Calculated properties

Within r2SCAN, CsAg₃F₆ (P1) is found to have a lattice parameter a of 6.076 angstrom, a b-axis length of 6.093 angstrom and a unit cell dimension c of 6.162 angstrom. Within HSE06, neutral Al on the Mn site (Al(Mn)) in TaVMn₂Ir₂Al₂ (P4̄m2) (32-atom cell, μ_i = μ_i(pure element)) (remark: doubtful: it includes the strain energy of another functional's geometry) is found to have an E_form of 0.63 eV. Within PBEsol, Se on the Te site (SeTe) in NaAu₃TiTe₄ (P4̄3m) (doped with 12.5% selenium) is found to have a calculated largest eigenvalue gap in the neighborhood of the Fermi level of 0.502 eV and a calculated HOMO-LUMO gap of 0.502 eV. Within PBEsol, Si substituting for C in MoMnGaC (P63mc) (1 in 8) is found to have a density of states within about 0.4 eV of the Fermi energy of 0.601 states/eV per atom, a spin polarisation near the Fermi level of -12.59 %, a total spin magnetic moment of the cell of 10.9 Bohr magnetons and a maximum site-projected spin moment of 1.775 Bohr magnetons. IrCoGe₂ (Fm3̄m) was studied in PBEsol (remark: doubtful: the average over energy may be far from the value at the Fermi level itself, and can even change the other way), where its density of states within about 0.4 eV of the Fermi energy equals 0.649 states/eV per atom and its spin polarisation near the Fermi level equals -28.60 %. Ta₅Mo₃ (P4/mmm) was studied in r2SCAN, where its calculated band-gap energy equals 0.00 eV. NiCu₃ (001) (Pmmn) (4.3 Å thin film) was studied in HSE12s, where its density of states within about 0.2 eV of the Fermi energy equals 0.324 states/eV per atom. Hf substituting for Sc (site 2 of 3) in Sc5SeS5 (P-1) (1 in 15) was studied in r2SCAN, where its density of states within about 0.4 eV of the Fermi energy equals 0.379 states/eV per atom. A neutral Al vacancy (site 1 of 7) in GaAl7N7As (Pm) (32-atom cell, from the pure elements) was studied in HSE06 (remark: doubtful: it includes the strain energy of another functional's geometry), where its E_form equals 7.29 eV. MgLaPd₂Al (100) (P4/nmm) (10.7 Å thin film) was studied in HSE06, where its density of states within about 0.2 eV of the Fermi energy equals 0.475 states/eV per atom. CsLi₂BiBr₆ (R3̄) was studied in PBEsol, where its K_0 equals 12 GPa. Within PET-MAD-S 1.6 (machine-learned potential), Al on the Zn site (AlZn) in Li₂ZnSi (P3̄m1) (1 of 18 replaced) is found to have a substitution energy of 0.20 eV. Within HSEsol, Ta₂MoMn (110) (P4/mmm) (6.6 Å thin film) is found to have a work function of 4.80 eV. In the lab, AgSbS2 (phase not stated) shows a formation enthalpy of -103 kJ/mol (298 K, EMF). Within MACE-MPA-0 (machine-learned potential), AgSbS₂ (P2/c) is found to have a formation energy of -0.16 eV/atom. Within PBEsol, Co on the Pt site (CoPt) in RuPt₂Al₄ (R3̄m) (1 of 8 replaced) (remark: doubtful) is found to have a substitution energy of 1.72 eV. Within HSE06, a neutral vacant Co site (VCo) in Mo₆CoPt (P4/mmm) (32-atom cell, μ_i = μ_i(pure element)) (remark: doubtful: it includes the strain energy of another functional's geometry) is found to have an E_form of -1.89 eV. A neutral H vacancy (5-fold site) in Fr2MgH4 (I4/mmm) (63-atom cell) was studied in r2SCAN, where its total spin magnetic moment of the cell equals 1 Bohr magnetons and its maximum site-projected spin moment equals 0.026 Bohr magnetons. Within r2SCAN, Cu₄MnSe₄ (001) (I4̄2m) (16.7 Å thin film) is found to have a magnetic moment of 0.34 Bohr magnetons per atom. TiCuAu8 (C2/m) was studied in r2SCAN, where its formation energy equals -0.15 eV/atom. Ag₆Al (I4/mmm) was studied in PET-MAD-S 1.6 (machine-learned potential), where its K_0 equals 84 GPa. Within PBEsol, Ti on the Y site (TiY) in Y₃MoO₆ (R3̄) (doped with 16.7% titanium) (remark: doubtful: this method may have relaxed the cell to another structure than the given one) is found to have a total spin magnetic moment of the cell of 5 Bohr magnetons and a maximum site-projected spin moment of 1.690 Bohr magnetons. Ge on the O site (GeO) (site 1 of 3) in molybdite (MoO₃) (doped with 4.17% germanium) was studied in r2SCAN+rVV10 (remark: doubtful: the moment doesn't fit the electron count, so bands are partly filled on this k-mesh), where its total spin magnetic moment of the cell equals 0.998 Bohr magnetons and its maximum site-projected spin moment equals 0.262 Bohr magnetons. Within HSE06, Al substituting for Zn (site 5 of 5) in Mg3Zn5S7Se (P3m1) (1 in 15) is found to have a calculated largest eigenvalue gap in the neighborhood of the Fermi level of 2.478 eV and a calculated HOMO-LUMO gap of 0.000 eV. Ba2PtSi (Amm2) was studied in r2SCAN, where its lattice parameter a equals 4.512 angstrom, its b-axis length equals 5.130 angstrom, its unit cell dimension c equals 10.85 angstrom, its density ρ equals 6.583 g/cc, its nearest-neighbor distance averaged over all atoms equals 2.839 angstrom and its shortest interatomic distance equals 2.400 angstrom. Co₂Ag (P3̄m1) was studied in PBEsol, where its single-crystal elastic constant C13 equals 98.51 GPa, its single-crystal elastic constant C33 equals 284.7 GPa, its single-crystal elastic constant C44 equals 38.09 GPa, its maximum site-projected spin moment equals 1.708 Bohr magnetons, its Voigt-Reuss-Hill Poisson ratio ν_VRH equals 0.353 and its longitudinal sound speed in the polycrystalline material equals 5.056 km/s. Measurements on undoped HgTe (F-43m) find a band gap of 0.0 eV (300 K). Within HSE06, Pt substituting for Hg in HgTe (P3221) (1 in 12) is found to have a calculated largest eigenvalue gap in the neighborhood of the Fermi level of 0.754 eV and a calculated HOMO-LUMO gap of 0.754 eV. Within PBEsol, the (11-20) surface of CrIr2Pd (R-3m) (4.0 Å film) is found to have a density of states within about 0.2 eV of the Fermi energy of 1.171 states/eV per atom. Pb on the Nb site (PbNb) in L21 NbRu₂Al (1 of 8 replaced) was studied in r2SCAN, where its lattice parameter a equals 6.172 angstrom, its mean dopant–neighbour distance over the 8 closest atoms equals 2.715 angstrom and its relative change in mean atomic volume equals 0.890 %. Within PBEsol, Cd₄Pt₄SiGe₃ (Pm) is found to have a formation energy of -0.36 eV/atom. GaAlNAs (110) (Pmn2₁) (12.6 Å thin film) was studied in HSE06, where its calculated band-gap energy equals 0.80 eV. Pd2NiTe2 (Ibam) was studied in r2SCAN+rVV10, where its density of states within about 0.2 eV of the Fermi energy equals 0.585 states/eV per atom. Within rev-vdW-DF2, Zr₄Ni₃PdBi₄ (Fmm2) is found to have a formation energy of -0.42 eV/atom.